DFT results

Q: What does r²SCAN give for Ti2NbMo3 (No. 65)?
A: The zz component of the Nb electric-field-gradient tensor in its principal axis system is -0.90 ×10²¹ V/m², the EFG asymmetry (Nb) is 0.41, the Nb quadrupolar coupling magnitude is 6.94 MHz and the highest nuclear quadrupole resonance frequency of niobium is 1.14 MHz.

Q: What does r²SCAN give for CoGe (P63/mmc)?
A: The zz component of the Co electric-field-gradient tensor in its principal axis system is -3.77 ×10²¹ V/m², the EFG asymmetry (Co) is 0.00, the Co quadrupolar coupling magnitude is 38.3 MHz, the highest nuclear quadrupole resonance frequency of cobalt is 8.21 MHz, the zz component of the Ge electric-field-gradient tensor in its principal axis system is 3.66 ×10²¹ V/m² and the EFG asymmetry (Ge) is 0.00.

Q: What does r²SCAN+rVV10 give for LiZr3Se6 (P-3m1)?
A: The zz component of the Li electric-field-gradient tensor in its principal axis system is -0.03 ×10²¹ V/m².

Task: estimate the r²SCAN+rVV10 result for Co2PdNb4Se12 (No. 12).
Answer: zz component of the Co electric-field-gradient tensor in its principal axis system -4.78 ×10²¹ V/m², EFG asymmetry (Co) 0.46, Co quadrupolar coupling magnitude 48.6 MHz and highest nuclear quadrupole resonance frequency of cobalt 10.2 MHz

Task: estimate the r²SCAN result for CaTi2O2(PO4)2 (No. 43).
Answer: zz component of the Ca electric-field-gradient tensor in its principal axis system 3.80 ×10²¹ V/m², EFG asymmetry (Ca) 0.25, Ca quadrupolar coupling magnitude 3.75 MHz, highest nuclear quadrupole resonance frequency of calcium 0.798 MHz, zz component of the Ti electric-field-gradient tensor in its principal axis system -14.2 ×10²¹ V/m² and EFG asymmetry (Ti) 0.21

Task: estimate the r²SCAN+rVV10 result for SrCa3Ni (No. 2).
Answer: zz component of the Sr electric-field-gradient tensor in its principal axis system -3.75 ×10²¹ V/m², EFG asymmetry (Sr) 0.32, Sr quadrupolar coupling magnitude 27.7 MHz, highest nuclear quadrupole resonance frequency of strontium 4.58 MHz, zz component of the Ni electric-field-gradient tensor in its principal axis system -1.52 ×10²¹ V/m² and EFG asymmetry (Ni) 0.86

Q: What does r²SCAN give for BaAg2Al2 (No. 139)?
A: The zz component of the Ba electric-field-gradient tensor in its principal axis system is 0.62 ×10²¹ V/m², the EFG asymmetry (Ba) is 0.00, the Ba quadrupolar coupling magnitude is 3.53 MHz, the highest nuclear quadrupole resonance frequency of barium is 1.77 MHz, the zz component of the Ag electric-field-gradient tensor in its principal axis system is 1.57 ×10²¹ V/m² and the EFG asymmetry (Ag) is 0.00.

Q: What does r²SCAN+rVV10 give for antimony(III) azide (No. 2)?
A: The zz component of the Sb electric-field-gradient tensor in its principal axis system is -29.6 ×10²¹ V/m², the EFG asymmetry (Sb) is 0.13, the Sb quadrupolar coupling magnitude is 389 MHz and the highest nuclear quadrupole resonance frequency of antimony is 116 MHz.